tantalum niobium molybdenum carbide (TaNb2MoC2) in P3m1, trigonal, substitutional N impurity at the C site (N_C) (next to 6 Nb), on 1 of 8 sublattice sites by optPBE-vdW (remark: doubtful: it includes the strain energy of another functional's geometry) → substitution energy -1.04 eV
Cd3HgSeTe3 in P3m1, As substituting for Te (next to 4 Cd), 1 in 12 by PBEsol+D3 (remark: doubtful: it includes the strain energy of another functional's geometry) → substitution energy 1.14 eV
InGa5As4Sb2 in Pmm2, orthorhombic, substitutional Si impurity at the Ga site (Si_Ga) (site 3 of 5), on 1 of 10 sublattice sites by SevenNet-0 (machine-learned potential) → substitution energy 0.75 eV
C15 TaCr2, substitutional Re impurity at the Ta site (Re_Ta), on 1 of 8 sublattice sites by r2SCAN meta-GGA → substitution energy 0.73 eV
purple plague (AuAl2) in Fm-3m, cubic, substitutional Ta impurity at the Al site (Ta_Al), on 1 of 32 sublattice sites by r2SCAN meta-GGA (remark: doubtful) → substitution energy 1.81 eV
NiBi2 in Pa-3, Sb substituting for Bi, 1 in 16 by HSE06 hybrid DFT (remark: doubtful: it includes the strain energy of another functional's geometry) → substitution energy -0.27 eV
MgB4 in Pnma, N substituting for B (4-fold site), 1 in 32 by DFT-LDA (remark: doubtful: it includes the strain energy of another functional's geometry) → substitution energy 0.43 eV
intermetallic FePtPd2Ni4 in Pmmm, orthorhombic, substitutional Ga impurity at the Ni site (Ga_Ni) (next to 4 Ni, 4 Pd and 4 Pt), on 1 of 16 sublattice sites by r2SCAN meta-GGA → substitution energy -1.29 eV
theta-MnN in I4/mmm, tetragonal, substitutional Cu impurity at the Mn site (Cu_Mn), on 1 of 16 sublattice sites by r2SCAN meta-GGA → substitution energy 2.47 eV
Cu3PS2Se2 in Pmn21, orthorhombic, substitutional Te impurity at the Se site (Te_Se) (site 1 of 2), on 1 of 8 sublattice sites by vdW-DF-C09 (remark: doubtful: it includes the strain energy of another functional's geometry) → substitution energy 0.67 eV
CuAl2-type Ta2Ni in I4/mcm, Pt substituting for Ni, 1 in 8 by DFT (PBEsol) → substitution energy -0.59 eV
plutonium hydride (PuH2) in Fm-3m, cubic, substitutional Zr impurity at the Pu site (Zr_Pu), on 1 of 8 sublattice sites by DFT-LDA (remark: not the ground state) → substitution energy -0.89 eV